DFT results

Crystal & Space group & System & Functional & Result \\
\hline
zincblende Si0.5Ge0.5 & - & complex of a vacant Si site and interstitial H, an ordered alloy, charge 0, spin 1/2, about Cs symmetry & PBEsol on HSE06 geometries & total net spin on germanium atoms 0.61 electrons; total net spin on hydrogen atoms 0.03 electrons; total net spin on silicon atoms 0.36 electrons \\
rutile GeO2 & P4_2/mnm & complex of a vacant Ge site and interstitial H, charge -2, spin 1/2, about Cs symmetry & r2SCAN on HSE06 geometries & total net spin on germanium atoms -0.03 electrons; total net spin on hydrogen atoms 0.00 electrons; total net spin on oxygen atoms 1.02 electrons \\